{"compound": "Zr2Ti2VN5(110)", "space_group": "I4mm, No. 107", "system": "4.4-Å-thick slab", "method": "HSE06", "WF [eV]": 2.24}
{"compound": "TaW4Mo", "space_group": "P2_1/m, No. 11", "method": "PBEsol", "K0 [GPa]": 297}
{"compound": "Zr5SnGe2", "space_group": "Fmmm, No. 69", "system": "gallium atom occupying a tin lattice site, 1/4 substitution", "method": "PBEsol", "DOS near EF (about ±0.4 eV) [states/eV per atom]": 0.949}
{"compound": "LaZnGa3", "system": "(100)-oriented film, ~9 Å thick, outermost Ga replaced by Tl", "method": "AM05", "WF [eV]": 3.64}
{"compound": "Fe5Co", "space_group": "P-3m1", "system": "(11-20) surface, 4.0 Å film", "method": "MACE-MPA-0 (machine-learned potential)", "specific surface energy [J m⁻²]": 2.31}
{"compound": "Ca2Pd3AgAs4", "space_group": "P-4m2, No. 115", "system": "gold atom occupying a silver lattice site, 1/4 substitution", "method": "PBEsol", "DOS near EF (about ±0.4 eV) [states/eV per atom]": 0.349}
{"compound": "SrIn2P2", "space_group": "R-3m, No. 166", "method": "HSE06", "calculated Eg^dir [eV]": 0.852}
{"compound": "MgLa2Co2", "space_group": "P4/mbm", "method": "r2SCAN", "enthalpy of formation [eV atom⁻¹]": 0.12}